We ran rev-vdW-DF2 on a 4-atom Co cluster on Si(111), with one CH3 on each top Si atom (unreacted with the surface) (remark: the same calculation in r2SCAN+rVV10 missed its lab check; may include a change of the surface itself; an atom lies within the surface; the lowest form lies wholly beneath the top layer; the two forms lie at unlike depths, so it's no preference of shape; its magnetic state differs between methods; the flat form isn't level) and found that its energy change on going from the flat-lying to the heaped or upright form is 3.75 eV.

When Mg_6 cluster on α-cristobalite SiO2(101) with 4.9 single silanols per nm² (unreacted on the surface) is calculated with rev-vdW-DF2 (remark: the same calculation in r2SCAN+rVV10 missed its lab check; may include a change of the surface itself; the flat form isn't level), the energy change on going from the flat-lying to the heaped or upright form is -0.61 eV.